Simulation summary

Q: What does GGA-PBEsol give for Cu incorporated on the Co sublattice in tetragonal FeCoB2 [I-4m2] (Cu doping level: 12.5%)?
A: The average DOS within approximately ±0.4 eV of the Fermi level is 0.560 states/eV per atom, the spin polarization near the Fermi level is -38.27 %, the total spin moment m_s of the cell is 10.52 μB and the largest local magnetic moment (spin contribution) is 1.401 μB.

Task: estimate the PET-OMAD-S (machine-learned potential) result for Ge4Se3S [R3m] (remark: doubtful: it includes the strain energy of another functional's geometry).
Answer: ΔE_mix vs. R3m GeSe and R3m GeS 2.388 meV atom⁻¹

Q: What does PBE+D3(BJ) give for rhombohedral ordered InSe0.25S0.75 [R3m]?
A: The CBM effective mass is 0.11 m₀.

Q: What does r2SCAN+D3(BJ)-ATM give for neutral F in an interstitial position in hexagonal Ga2ScN3 [P63mc] (48-site supercell) (remark: doubtful: the moment doesn't fit the electron count, so bands are partly filled on this k-mesh)?
A: The total spin moment m_s of the cell is 0.623 μB and the largest local magnetic moment (spin contribution) is 0.056 μB.

Task: estimate the r²SCAN result for the neutral Pb self-interstitial in rock-salt lead monotelluride [Fm-3m] (32-site supercell).
Answer: maximum host-atom displacement 0.355 angstrom

Task: estimate the GGA-PBEsol result for a two-dimensional (2D) nanosheet of boron nitride.
Answer: ionization potential 5.9 eV

Task: estimate the GGA-PBEsol result for rhombohedral ordered Sn0.2Si0.8C [R3m].
Answer: lattice parameter a 3.177 angstrom and c-axis length 39.24 angstrom

Task: estimate the GGA-PBEsol result for a (110)-cut slab of PtNiZn2 (~9 Å thick ({101} of the parent tetragonal lattice), outermost Ni replaced by Cu).
Answer: work function Φ 4.9 eV

Q: What does GGA-PBEsol give for a (100)-cut slab of ThPd2Si2 (thickness ~10 Å, Mn replacing the outermost Pd atoms)?
A: The average DOS within approximately ±0.2 eV of the Fermi level is 0.761 states/eV per atom, the spin polarization near the Fermi level is -10.81 % and the largest local magnetic moment (spin contribution) is 2.731 μB.

Task: estimate the GGA-PBEsol result for Ga incorporated on the W sublattice in a sheet of ordered W0.5Mo0.5S2 (Ga doping level: 16.7%).
Answer: work function Φ 5.5 eV

Task: estimate the HSE result for a rhombohedral Zn3GeO4(11-20) slab [R3m] (t_film = 8.5 Å).
Answer: calculated E_gap 2.0 eV

Task: estimate the GGA-PBEsol result for tetragonal Mn2ZnAl [P4/mmm].
Answer: net magnetization 1.3 μB/atom

Task: estimate the rev-vdW-DF2 result for a two-dimensional (2D) nanosheet of rhombohedral GeTiO3 [R-3] (1L).
Answer: energy of cleavage 0.2 J m⁻²

Q: What does r2SCAN+rVV10 give for a monoclinic TiGe2O6(001) slab [C2] (t_film = 5.9 Å) (remark: doubtful: it includes the strain energy of another functional's geometry)?
A: The surface formation energy is 1.8 J m⁻².

Task: estimate the HSE06@PBE result for a monoclinic YIn2GaN4(010) slab [Cm] (t_film = 3.6 Å).
Answer: ionization potential 5.0 eV

Task: estimate the DFT-LDA result for Zn substituting for Li in LiAlPI [R3m] (14.3% Zn).
Answer: lattice parameter a 4.192 angstrom, c-axis length 19.67 angstrom, ⟨d⟩ from the doped site to its 3 NNs 2.319 angstrom and ΔV/V (per-atom volumes) 1.063 %

Task: estimate the GGA-PBEsol result for a monoclinic WMo5(100) slab [P2/m] (t_film = 10.8 Å).
Answer: surface formation energy 3.3 J m⁻²

Q: What does DFT-LDA give for a tetragonal dimanganese antimonide(100) slab [P4/nmm] (t_film = 7.7 Å) (remark: not the ground state)?
A: The work function Φ is 4.3 eV.

Q: What does optB88-vdW give for neutral H in an interstitial position in rhombohedral ZrTaSi2 [R-3m] (28-atom cell, chemical potentials of the pure elements) (remark: doubtful: it includes the strain energy of another functional's geometry)?
A: The E_f is 0.6 eV.

Task: estimate the AM05 result for tetragonal Zn2SeO [P-4m2] (remark: doubtful: the cell and its end members may not have kept one structure).
Answer: ΔE_mix vs. F-43m ZnSe and F-43m ZnO 161.6 meV atom⁻¹

Q: What does vdW-DF2 give for an orthorhombic ordered Sn0.5Ge0.5O2(010) slab [Cmmm] (t_film = 6.6 Å) (remark: doubtful: it includes the strain energy of another functional's geometry)?
A: The surface formation energy is 0.8 J m⁻².

Q: What does HSE06@PBE give for orthorhombic tetralithium silicate [Cmcm]?
A: The calculated E_gap is 7.1 eV.

Q: What does GGA-PBE give for a two-dimensional (2D) nanosheet of bismuth tellurium iodide (in-plane strain ε_xx = ε_yy = +0.75%) (remark: doubtful)?
A: The CBM depth below vacuum is 4.3 eV.

Q: What does MACE-MPA-0 (machine-learned potential) give for tetragonal SrPbSi2O6 [P4/mmm]?
A: The compression modulus is 178 GPa.